With LDA, we obtain for a neutral Te vacancy (next to 3 Cu and 1 Ta) in Cu6TaVTe8 (space group P-4m2) (32-atom cell, from the pure elements) (remark: doubtful: it includes the strain energy of another functional's geometry) a defect formation enthalpy ΔHf of 4.04 eV.
With HSE06, we obtain for OsTlO3(11-20) (space group R-3) (film thickness 10.7 Å) an ionization energy of 4.31 eV.
Calculations on a P substitutional on O (site 2 of 3) in Al4CO4 (space group Cmc21) (substituted fraction x = 1/16) with PBEsol (remark: doubtful) yield a total spin magnetic moment of the cell of 0.500 Bohr magnetons and a max. atomic spin moment ms of 0.171 Bohr magnetons.
With PBEsol, we obtain for Ba2CaBiO6 (space group R-3) a ΔHf of -2.12 eV atom⁻¹.
With r2SCAN, we obtain for a (001) thin film of MgV5Ru6 (thickness ≈ 13 Å, indexed as {110} in the underlying cubic cell) a work function Φ of 4.90 eV.
Calculations on Ti4Ir3(001) (space group P-1) (film thickness 11.7 Å) with HSE06 (remark: doubtful: it includes the strain energy of another functional's geometry) yield a surface energy of 2.12 J/m2.
Calculations on a sheet of N2S3Cl2 with r²SCAN+D4 (remark: doubtful) yield an ionization energy of 6.34 eV.
Calculations on CsRbAg6S4 (space group C2/m) with MACE-MPA-0 (machine-learned potential) yield an isotropic shear modulus μ (Hill approximation) of 5.25 GPa, a Young's modulus (Voigt–Reuss–Hill average) of 13.98 GPa, a largest normal-mode wavenumber at the simulation cell's Brillouin-zone center of 354.0 cm-1, a ν_VRH of 0.330, a polycrystalline longitudinal elastic wave velocity vl of 2.183 km/s and a transverse wave speed cT in a polycrystalline solid of 1.099 km/s.
With SOGGA, we obtain for a 2D sheet of PdSe6I2 an electron affinity χ of 4.42 eV.
Calculations on a S substitutional on N (site 1 of 2) in CoN2O2I (space group Pnma) (substituted fraction x = 1/16) with GAM yield a total spin magnetic moment of the cell of 1.002 Bohr magnetons and a max. atomic spin moment ms of 0.401 Bohr magnetons.
Calculations on Ta4SiSe8 (space group F-43m) with vdW-DF3-opt2 yield a density of electronic states g(E) within roughly 0.4 eV on either side of the Fermi level of 0.589 states/eV per atom.
With PET-OMAD-S (machine-learned potential), we obtain for InGaAl3As5(010) (space group Cm) (film thickness 8.1 Å) a surface energy of 0.68 J/m2.